bare Pnma-NiSi(010) (shortest cell edge along b), C atom (bonded to 3 H and C; one of 4 alike) of intact adsorbed Zr(NEtMe)4, θ = 0.44 nm⁻² / r2SCAN on r2SCAN+rVV10 geometries (remark: the thin slab distorts; the surface is metastable, as it has a lower form; partly dissociated, with a bond stretched by over 18%) / Bader atomic charge q(C) in the electronic ground state: -0.02 e / final-state Bader charge of C, including the core-hole charge: -1.15 e / number of electrons gained by the adsorbate on core-hole formation from Bader analysis, which overestimates the charge transfer: 0.39 / highest minus lowest initial-state C 1s core-level shift (CLS) among like atoms: 0.23 eV
Si(100)-2×1 surface saturated with H–Si–Si–OH dimers, all oriented the same way within a row, C atom (in a molecule with no bond to the surface; bonded to 3 H and N; one of 6 alike) of intact adsorbed HfCp(NMe2)3, θ = 0.85 nm⁻² / r2SCAN on r2SCAN+rVV10 geometries (remark: the surface is metastable, as it has a lower form) / Bader atomic charge q(C) in the electronic ground state: 0.32 e / final-state Bader charge of C, including the core-hole charge: -0.74 e / number of electrons gained by the adsorbate on core-hole formation from Bader analysis, which overestimates the charge transfer: 0.08 / highest minus lowest initial-state C 1s core-level shift (CLS) among like atoms: 0.63 eV
bare Ir(111) slab, C atom (bonded to 2 H, N and C) of intact adsorbed HNEtMe, θ = 0.98 nm⁻² / r2SCAN on r2SCAN+rVV10 geometries / Bader atomic charge q(C) in the electronic ground state: 0.28 e / final-state Bader charge of C, including the core-hole charge: -0.78 e / number of electrons gained by the adsorbate on core-hole formation from Bader analysis, which overestimates the charge transfer: 0.40
Si0.5Ge0.5(100) passivated with OH on the Si end and H on the Ge end of every dimer, switching sides from one dimer to the next in the row, C atom (in C6H18N3Ti; bonded to 3 H and N; one of 6 alike) of the adsorbed product of the step O-H* + Ti(NMe2)4 → O-Ti(NMe2)3* + HNMe2, θ = 0.82 nm⁻² / r2SCAN on r2SCAN+rVV10 geometries (remark: one random arrangement of the alloy; the product may have lower forms) / Bader atomic charge q(C) in the electronic ground state: 0.44 e / final-state Bader charge of C, including the core-hole charge: -0.73 e / number of electrons gained by the adsorbate on core-hole formation from Bader analysis, which overestimates the charge transfer: 0.11 / highest minus lowest initial-state C 1s core-level shift (CLS) among like atoms: 0.11 eV
hydroxylated bixbyite Y2O3(111), with 3.1 bridging OH per nm², C atom (in C3H9Si; bonded to 3 H and Si; C-Si 1.87 Å; one of 2 alike) of reacted SiMe3Cl (split into C3H9Si (on O) and Cl (on Y)), coverage 0.52 per nm² / r2SCAN on r2SCAN+rVV10 geometries (remark: other products may be lower) / Bader atomic charge q(C) in the electronic ground state: -0.77 e / final-state Bader charge of C, including the core-hole charge: -1.41 e / number of electrons gained by the adsorbate on core-hole formation from Bader analysis, which overestimates the charge transfer: 0.10
pristine (-111) facet of m-ZrO2, C atom (in C2H5; bonded to 3 H and C, and to Zr of the surface) of the adsorbed product of the step ZnEt* → Zn* + Et* (earlier: ZnEt2 dissociates at its bond to Et), θ = 0.75 nm⁻² / r2SCAN on r2SCAN+rVV10 geometries (remark: the product may have lower forms) / Bader atomic charge q(C) in the electronic ground state: -0.09 e / final-state Bader charge of C, including the core-hole charge: -1.16 e / number of electrons gained by the adsorbate on core-hole formation from Bader analysis, which overestimates the charge transfer: 0.21
bare TiN(100), C atom (in C6H18N3Sn; bonded to 3 H and N; one of 6 alike) of the adsorbed product of the step Sn(NMe2)4 → Sn(NMe2)3* + NMe2*, coverage 0.86 per nm² / r2SCAN on r2SCAN+rVV10 geometries (remark: the product may have lower forms; the hole is probably overscreened in this small cell) / final-state Bader charge of C, including the core-hole charge: -0.83 e / number of electrons gained by the adsorbate on core-hole formation from Bader analysis, which overestimates the charge transfer: 0.53
bare θ-TaN(0001), ending in Ta, C atom (in C6MoO6; bonded to O and Mo, and to 3 Ta of the surface; one of 4 alike) of reacted Mo(CO)6 (split into C5MoO5 (on Ta) and CO (on Ta)), θ = 1.12 nm⁻² / r2SCAN on r2SCAN+rVV10 geometries (remark: the surface is metastable, as it has a lower form; other products may be lower) / Bader atomic charge q(C) in the electronic ground state: -0.16 e / final-state Bader charge of C, including the core-hole charge: -0.70 e / number of electrons gained by the adsorbate on core-hole formation from Bader analysis, which overestimates the charge transfer: 1.07 / highest minus lowest initial-state C 1s core-level shift (CLS) among like atoms: 0.34 eV
clean Ge(100)-p(2×2) surface with asymmetric dimers, C atom (bonded to H and 2 C, and to Ge of the surface) of intact adsorbed RuCp2, θ = 0.78 nm⁻² / r2SCAN on r2SCAN+rVV10 geometries (remark: partly dissociated, with a bond stretched by over 18%) / Bader atomic charge q(C) in the electronic ground state: -0.25 e / final-state Bader charge of C, including the core-hole charge: -1.12 e / number of electrons gained by the adsorbate on core-hole formation from Bader analysis, which overestimates the charge transfer: 0.50
bare W(110) slab, C atom (in CO; bonded to O, and to 4 W of the surface) of the adsorbed product of the step CCTBA → CO* + C11H10Co2O5* (CCTBA dissociates at its Co-C bond), θ = 0.88 nm⁻² / r2SCAN on r2SCAN+rVV10 geometries (remark: the product may have lower forms) / Bader atomic charge q(C) in the electronic ground state: 0.07 e / final-state Bader charge of C, including the core-hole charge: -0.54 e / number of electrons gained by the adsorbate on core-hole formation from Bader analysis, which overestimates the charge transfer: 1.09
OH-terminated anatase TiO2(001) (4.7 terminal OH nm⁻²), C atom (bonded to H, O and C) of intact adsorbed MeCHO, θ = 0.78 nm⁻² / r2SCAN on r2SCAN+rVV10 geometries (remark: the real surface's full reconstruction is left out; at best metastable, as a reacted form is lower) / Bader atomic charge q(C) in the electronic ground state: 0.94 e
4H-SiC [P63mc], Mg_Si-F_C pair, 4H polytype, -1 charge state, at the C site with 4 Si neighbors at 1.89 Å and the Si site with 4 C neighbors at 1.89–1.90 Å / r2SCAN meta-GGA / average partial charge from Bader analysis of 2 carbon atoms 2.3 Å away from the defect center: -2.75 e / atoms-in-molecules (AIM) charge of one silicon atom 2.5 Å from the defect's center: 2.86 e / average partial charge from Bader analysis of 2 silicon atoms 2.7 Å away from the defect center: 2.02 e / atoms-in-molecules (AIM) charge of one carbon atom 2.8 Å from the defect's center: -2.76 e / average partial charge from Bader analysis of 2 silicon atoms 2.9 Å away from the defect center: 2.75 e / average partial charge from Bader analysis of 2 carbon atoms 3.1 Å away from the defect center: -2.76 e